Calculated properties

1. Ta2Te3S, two-dimensional crystal: LDA calculated band gap 0.00 eV
2. AuBi2 (Fm-3m), (111) surface, 8.2 Å film: PW91 calculated band gap 0.00 eV